Simulation summary

Task: estimate the rev-vdW-DF2 result for the surface step Al(CH3)* + H* → Al* + CH4* on the Al/Ni-terminated NiAl(110) surface.
Answer: TS Al···C distance (bond cleavage) 2.17 Å, length of the forming C-H bond in the transition state 1.45 Å, imaginary frequency of the transition state (magnitude, rigid slab) 1284 cm⁻¹, net Bader charge of the adsorbate at the transition state 0.65 e and ΔZPE‡ (forward) -0.03 eV

Q: What does rev-vdW-DF2 give for the surface reaction Al(CH3)2Cl2* + TiCl3* → Ti(CH3)Cl3* + Al(CH3)Cl2* on the Al-terminated γ-TiAl(110) surface (remark: the saddle is only one stage's, and another may be higher; DFT didn't follow the whole path; the saddle is mainly another motion than the bond's breaking)?
A: The TS Al···C distance (bond cleavage) is 2.05 Å, the length of the forming C-Ti bond in the transition state is 2.48 Å, the imaginary frequency of the transition state (magnitude, rigid slab) is 55 cm⁻¹, the net Bader charge of the adsorbate at the transition state is -1.83 e and the ΔZPE‡ (forward) is 0.02 eV.

Task: estimate the rev-vdW-DF2 result for the reaction Al(CH3)(Cp)* → Al(Cp)* + CH3* on Al/Ir-terminated IrAl(110).
Answer: TS Al···C distance (bond cleavage) 3.39 Å, imaginary frequency of the transition state (magnitude, rigid slab) 84 cm⁻¹, net Bader charge of the adsorbate at the transition state 0.06 e and ΔZPE‡ (forward) -0.04 eV